CaO [F-43m] | DFT-r2SCAN | E_form: -2.97 eV/atom; vs experiment: CaO (NaCl type, Fm-3m): formation enthalpy -635.5 kJ/mol
tetragonal Be2Co2Gd [I4/mmm, #139] | DFT-r2SCAN | max. atomic moment: 7.11 Bohr magnetons | magnetisation μ0M: 0.00 T | magnitude of the spin polarization at the Fermi level: 0.0 % | ferromagnetic stabilization energy relative to the lowest competing magnetic order: -57 meV per magnetic atom
rhombohedral VLiF3 [R-3c, #167] | DFT-PBE | magnetic moment per atom: 0.60 μB/atom
Hf3Zr2IrSb3 [P63/mcm] | DFT-PBE | average volume per atom: 21.2 Å3/atom
hexagonal CrRaO3 [P6_3/mmc, #194] | r²SCAN+U | density: 7.48 g/cm3 | D(EF): 0.43 per eV per atom
triclinic SBr5PO [P-1, #2] | r²SCAN+D4 | density: 3.29 g/cm3 | signed distance to the hull of all other phases (positive above): 57 meV per atom
cubic GaCr [Fd-3m, #227] | HSE06+D3 | calculated bandgap: 0.00 eV
rhombohedral YSF [R-3m, #166] | DFT-PBE | bulk modulus B: 77 GPa